We ran r2SCAN ΔSCF on C replacing O (CO) in monoclinic gallium oxide (charge +4, on the O site with 3 Ga at 1.84 to 1.94 Å, atom: Ga with 4 O at 1.84 to 2.36 Å and 1 Ga at 2.55 Å, 1.1 Å from the defect) (remark: such values missed their lab check, which had only other elements) and found that its Ga 2p XPS chemical shift vs. the equivalent site in the defect-free crystal is 1.78 eV, its Ga 2p core-level binding energy shift relative to the average over Ga sites in the perfect crystal is 1.82 eV, its Ga 2p BE shift due to initial-state effects, relative to the same lattice site in the pristine bulk is 2.27 eV and its core-hole screening component of the gallium 2p XPS chemical shift vs. the same crystallographic site in the defect-free crystal is -0.49 eV.
We ran PBEsol on r2SCAN geometries on slip by 1/2[1-11] on (110) in RuAl [Pm-3m] (remark: not checked against measurements) and found that its unstable stacking energy, atoms relaxed laterally as well as along the fault normal is 1005 mJ/m².
We ran HSE06//r2SCAN+rVV10 on initially bare amorphous InGaZnO4, after adsorbing 6.0 HF per nm² (1.16 nm² cell) (remark: a rebuilt layer, which a real surface needn't reach; one patch of a glass that a learned potential made) and found that its surface-modification-induced change in vacuum level relative to the electrostatic potential at the slab center is -0.83 eV.
We ran DFT (PBEsol) on the Ni adatom on Al-terminated D513 Ni2Al3(10-10) (ideal bulk truncation, energetically most favorable termination) (remark: the same calculation in r2SCAN missed its lab check on pure metals' adatoms; a lower form of the defect may exist) and found that its hopping barrier along [010] is 1.15 eV, its Q∥ (E_f + Em) for diffusion parallel to [010], stoichiometric crystal at 300 °C is 2.21 eV, its migration energy barrier transverse to [010] is 1.38 eV, its Ea of diffusion ⊥ [010], formation energy included, stoichiometric crystal at 300 °C is 2.44 eV and its transition-state energy above the lowest-lying metastable state on the migration path across [010] is 0.70 eV.
We ran r2SCAN meta-GGA on barium titanate [P4mm] (tetragonal perovskite structure, in tension along [001], other stresses relaxed) (remark: in r2SCAN the structure is unstable, or nearly so, even before it's strained) and found that its volume change at 9.4% tensile strain is 5.4 %, its volume change at 10% tensile strain is 5.8 %, its volume change at 10.6% tensile strain is 6.1 %, its volume change at 11.2% tensile strain is 6.5 % and its volume change at 11.9% tensile strain is 6.8 %.
We ran PBEsol on r2SCAN geometries on the twin lamella three spacings thick on (111) in Cu [Fm-3m] (both faces together) (remark: not checked against measurements) and found that its fault energy per unit area is 44.6 mJ/m².
When a C atom (bonded to 2 H, C and Ga; C-C 1.52 Å, C-Ga 1.99 Å) of intact adsorbed GaEt3 on clean NiAl(110) surface (surface coverage 1.08 nm⁻²) is calculated with r2SCAN+rVV10 (remark: at best metastable, as a reacted form is lower), the min. C-H bond distance is 1.09 Å, the C-H bond length (max) is 1.10 Å and the height h above the top non-H atom of the adsorbate-free slab is 3.5 Å.
We ran ωB97M-V without VV10//ωB97X-D3(BJ) on gaseous GaMe(OH) (name: hydroxo(methyl)gallium) and found that its electric dipole moment is 1.36 D.
We ran r2SCAN+rVV10 on the reaction Ru(C6H6)(chd) → Ru(C6H6)* + chd (Ru(C6H6)(chd) = (benzene)(1,3-cyclohexadiene)ruthenium) at a full inhibitor layer of (dimethylamino)trimethylsilane (bound by SiMe3(NMe2) + H* → SiC3H9* + C2H7N; 2.8 per nm²) on amorphous SiO2 with 4.1 OH per nm² (1.45 nm² cell) (remark: not checked against measurements; a higher saddle may lie on the way; from a constrained structure, not a true saddle; one patch of a glass that a learned potential made; the constraint may raise the top; the slab has a lower form; the true top may be higher) and found that its energy of the transition state with respect to the separated reactants is 4.00 eV, its surface reaction barrier starting from the adsorbed state is 4.64 eV and its increase in TS energy caused by the inhibitor, relative to the uninhibited surface, each at its best site is 3.39 eV.
We ran transition-state theory on optB88-vdW//r2SCAN+rVV10 (no better than guessing on published processes) on the initial uptake of tricarbonyl(trimethylenemethane)ruthenium after the inhibitor bis(dimethylamino)dimethylsilane (100 Pa; a full layer wherever it stays) on clean Ru(0001) slab versus a β-Si3N4(0001) slab with mixed termination (6.0 OH + 6.0 NH per nm²) (precursor pressure at the surface 10 Pa) (remark: r2SCAN+rVV10 missed its lab check on sticking probabilities; first steps on ideal surfaces, not a film's selectivity; the slab has a lower form; this approach missed its lab check on selectivity; uptake on Ru(0001) may be too high; uptake on hydroxylated Si3N4 may be too high) and found that its orders of magnitude in uptake-rate ratio, Ru(0001) over hydroxylated Si3N4, at 150 °C is 8.5, its orders of magnitude in uptake-rate ratio, Ru(0001) over hydroxylated Si3N4, at 250 °C is 6.8 and its orders of magnitude in uptake-rate ratio, Ru(0001) over hydroxylated Si3N4, at 350 °C is 5.6.
We ran r2SCAN-D4//ωB97X-D3(BJ) on the reactant-complex minimum on the gas-phase potential energy surface for the protolysis TiI4 + (CH3)2NNH2 → Ti(CH3N(CH3)NH)I3 + HI (total electron spin 0) (remark: not checked against measurements) and found that its ΔH_298 with respect to the isolated reactants is -47.4 kJ mol⁻¹.
When the vacancy–N complex (VZn–NO) in zinc oxide (charge 0, spin 1/2, about C1 symmetry, nucleus: Zn with 4 O at 1.94 to 2.06 Å, 2.89 Å from the atom with the most spin) is calculated with HSE06 hybrid DFT (remark: this charge is never the stable one; the isotropic part lacks core polarization), the principal component of A(⁶⁷Zn) with the smallest absolute value is -0.18 MHz, the zinc-67 hyperfine interaction along the principal axis of intermediate coupling strength is -0.46 MHz and the principal component of A(⁶⁷Zn) with the largest absolute value is 1.85 MHz.
We ran rev-vdW-DF2 with HSE06 band edges on Au replacing Zr (AuZr) in orthorhombic perovskite lead zirconate [Pbam] (chemical potentials referenced to the elemental phases) (remark: not checked against measurements) and found that its formation energy ΔEf with the Fermi level at the center of the bandgap is 9.59 eV and its equilibrium charge state for a mid-gap Fermi level is -3 e.
When the reaction O-H* + HfCp(NMe2)3 → O-Hf(C5H5)(NMe2)2* + HNMe2 (HfCp(NMe2)3 = (cyclopentadienyl)tris(dimethylamido)hafnium) at a full inhibitor layer of pivalic acid (bound by tBuCOOH + OH* → C5H9O2* + H2O; 3.3 per nm²) on amorphous HfO2 with 6.7 OH per nm² (1.19 nm² cell, gas at 10 Pa) is calculated with transition-state theory on rev-vdW-DF2//r2SCAN+rVV10 (remark: not checked against measurements; a surface atom is drawn up, over an unknown barrier; an unconfirmed saddle; one patch of a glass that a learned potential made; with estimated vibrations), the Arrhenius activation energy referenced to the adsorbed state at 250 °C is 2.60 eV, the log10(k/s⁻¹) from the adsorbed state at 250 °C is -17.0, the lg(k_rev/s⁻¹), T = 250 °C is 8.1 and the log10 of the reaction probability per surface collision at 250 °C is -31.4.
When an O atom (bonded to 2 Ga and 1 Zn at 1.82 to 2.00 Å) (the higher in coupling of 2 such) in amorphous In-Ga-Zn oxide (In:Ga:Zn = 1:3:2) (defect-free, quenched sample 1) is calculated with LAK on r2SCAN geometries (remark: such values missed their lab check; a learned potential made the glass), the nuclear quadrupole coupling constant C_Q of ¹⁷O is 5.34 MHz.
When hydrolysis of Si(OSiH3)2F–OSiH3 (a cluster mimicking SiO2) at the Si–O bond promoted by HF(aq) (plus 3 explicit H2O, etchant conc. 1 M, proceeding associatively) is calculated with ωB97M-V/SMD//B3LYP-D4 (remark: this method missed its lab check), the activation free energy at 25 °C (largest rise from the reactants or any earlier minimum) is 69.8 kJ mol⁻¹, the log10 k (Eyring, per bond, k in s⁻¹, 25 °C, 1 M etchant) is 0.6 and the Eyring log(k2/M⁻¹ s⁻¹) per bond at 25 °C and infinite dilution is 0.6.
When layered hexagonal (held flat) ZnO with Li on 25% of the cation sites and Sc on 25% of the cation sites (stress-free, one quasi-random Zn24Li12Sc12O48 cell) is calculated with r2SCAN+rVV10, the mean net Bader charge of Zn is 1.29 e, the mean net Bader charge of Li is 0.90 e, the mean net Bader charge of Sc is 2.02 e and the mean net Bader charge of O is -1.38 e.
When the gas-phase dissociation Co(CO)2(NO)(NH3) → Co(CO)2(NH3) + NO is calculated with PBE0-D3(BJ)//ωB97X-D3(BJ) (remark: not checked against measurements), the energy required to break the bond at T = 0 K is 1.98 eV.
We ran transition-state theory on r2SCAN+rVV10 on the reaction C2H3O2* + H2 → AcOH + H* at a full inhibitor layer of acetic acid (bound by AcOH → C2H3O2* + ½ H2; 7.4 per nm²) on clean (110) surface of tungsten (cell footprint 1.48 nm², gas pressure set to 10 Pa) (remark: this method missed its lab check on layers' densities and losses) and found that its base-10 logarithm of the product desorption rate constant in s⁻¹ at 250 °C is 10.5 and its log10 of the reaction probability per surface collision at 250 °C is -18.4.
When gaseous CFCl2I⁺ (doublet, cation of: dichlorofluoroiodomethane) is calculated with ωB97X-D3(BJ), the spin population (Hirshfeld) of the fluorine atom is 0.00, the lowest spin population on an individual chlorine atom from Hirshfeld analysis is 0.00, the maximum Hirshfeld spin population ρs(Cl) is 0.19 and the spin population (Hirshfeld) of the iodine atom is 0.81.
We ran ωB97M-V//ωB97X-D3(BJ) on gaseous MoCp2(OH)⁻ (anion of: bis(cyclopentadienyl)(hydroxo)molybdenum) and found that its spin multiplicity of the ground state is 1.
We ran DD-PBE0 on r2SCAN geometries on amorphous LaAlO3 with one added Zn atom (charge state +2, averaged over cells) (remark: not checked against measurements; a learned potential made the glass; a lower path may be missing) and found that its effective migration barrier over 10 Å, measured from the lowest site is 2.47 eV.
When the gas-phase dissociation TeBr(NH2) → TeBr + NH2 is calculated with PBE0-D3(BJ)//ωB97X-D3(BJ) (remark: not checked against measurements), the energy required to break the bond at T = 0 K is 2.26 eV.
We ran PBEsol on r2SCAN+rVV10 geometries on perovskite SrTiO3:La,Al (1 La_Sr + 1 Al_Ti per 4 f.u.) (lowest in energy of the configurations sampled, (110) film biaxially strained by +2%, P1 structure, pseudocubic setting a ≤ b) (remark: this method missed its lab check; for one orientation of the dopants) and found that its high-frequency dielectric constant along a is 5.68, its clamped-ion permittivity along the b axis is 5.73 and its cc component of the high-frequency dielectric tensor ε∞ is 5.72.
We ran rev-vdW-DF2//r2SCAN+rVV10 on the reaction Si-H* + MoO2Cl2 → Si-MoO2Cl* + HCl (ligand exchange on a hydrogen-ended surface) on H-capped Si(110) surface, one H per top-layer Si atom (surface cell area 1.25 nm²) (remark: not checked against measurements) and found that its energy of adsorption before reaction, with negative values for bound states is -0.31 eV, its energy of the separated products relative to the separated reactants is 0.78 eV, its energy of reaction from isolated reactants to adsorbed products, before any product desorbs is 0.61 eV and its ΔE_des of the gaseous product is 0.17 eV.
We ran harmonic transition-state theory on rev-vdW-DF2 on the reaction Ru(C2H5)Cp(CO)2* + H* → RuCp(CO)2* + C2H6* on Ru(0001) precovered with 7.5 H per nm² (1.59 nm² surface supercell) (remark: this method missed its lab check on clean surfaces' barriers; the path may rise further; only an estimate, as no saddle converged; may be too fast, as any rise to the separated fragments isn't counted) and found that its lg(kf/s⁻¹) at 200 °C, site-normalised, unit coverages is 1.5, its lg(kf/s⁻¹) at 300 °C, site-normalised, unit coverages is 3.6 and its lg(kf/s⁻¹) at 400 °C, site-normalised, unit coverages is 5.1.
We ran r2SCAN meta-GGA on diffusion of interstitial Cr in aluminum nitride (path: the lowest for long-range travel within one plane, charge 0) (remark: a change of spin could lower the barrier; the supercell may bias an open shell's anisotropy; not checked against measurements) and found that its lowest principal component of the activation elastic dipole tensor, transition state minus the orientation average of the ground state (positive if the crystal expands) is 2.5 eV, its intermediate principal component of the activation elastic dipole, saddle point minus orientation-averaged ground state (positive if it expands the crystal) is 6.2 eV and its largest eigenvalue of ΔPij = Pij(saddle) − ⟨Pij(ground state)⟩ averaged over orientations (positive for lattice expansion) is 25.6 eV.
We ran DFT (PBEsol) on LiTi3S6 [P-3m1] (geometry optimized at the r²SCAN level) (remark: without dispersion, so weakly bound layers or chains may lie too far apart) and found that its average Fermi velocity is 3.31 ×10⁵ m/s.
When the aqueous equilibrium [Ni(C6H4O2)(H2O)4] + C6H4O2²⁻ ⇌ [Ni(C6H4O2)2(H2O)2]²⁻ + 2 H2O (ligand, in any protonation state: catecholate) is calculated with PBE0-D3(BJ)/SMD//B3LYP-D4 with no outer waters (remark: the same calculation in ωB97M-V/SMD missed its lab check; the method's mean absolute error on like measurements is 8.8 log units; a structure keeps a stray imaginary mode), the log stability constant (log₁₀ K) at 25 °C is 15.8.
We ran optB88-vdW//rev-vdW-DF2 on the C2H2 adsorbate on Co(0001) (remark: the same calculation in rev-vdW-DF2 missed its lab check) and found that its adsorption energy (negative values indicate binding) is -2.76 eV and its E_f (vs. CH4(g), H2(g)) is 1.67 eV.
We ran transition-state theory on rev-vdW-DF2//r2SCAN+rVV10 (no better than guessing on published processes) on the initial uptake of HfCl4 with no inhibitor on bare WC(0001), ending in W versus amorphous SiO2 with 4.1 OH per nm² (precursor pressure at the surface 10 Pa) (remark: this method missed its lab check on sticking probabilities; first steps on ideal surfaces, not a film's selectivity; one patch of a glass that a learned potential made; the slab has a lower form; this approach missed its lab check on selectivity; uptake on WC(0001) may be too high) and found that its log₁₀(r(WC(0001))/r(SiO2)), T = 150 °C is 0.1, its log₁₀(r(WC(0001))/r(SiO2)), T = 250 °C is 0.4 and its log₁₀(r(WC(0001))/r(SiO2)), T = 350 °C is 1.
We ran r2SCAN+rVV10 on monoclinic (P21/c) Hf0.5Zr0.5O2 with Se on 3.12% of the anion sites (unstressed, disorder represented by a single Hf16Zr16O62Se2 quasirandom cell) (remark: not checked against measurements) and found that its pseudocubic lattice parameter, shortest axis is 5.143 Å, its bpc (apc ≤ bpc ≤ cpc) is 5.242 Å and its longest pseudocubic lattice parameter is 5.267 Å.